First-principles data

[SevenNet-l3i5 (machine-learned potential)] USTe (space group P4/nmm): heat of formation = -1.05 eV per atom